Computed values

We ran r²SCAN+rVV10 on a surface Ti atom (bonded to 5 O, and to Cl of the adsorbate; 0.8 Å below the adsorbate-free surface's top heavy atom; one of 2 alike) beside intact adsorbed SiHCl3 on clean anatase TiO2(101) surface (0.86 nm⁻² coverage) (remark: at best metastable, as a reacted form is lower) and found that its distance from Ti to its nearest bonded O neighbour is 1.79 Å, its maximum Ti–O bond length is 2.03 Å and its substrate–adsorbate bond distance d(Ti–Cl) is 2.97 Å.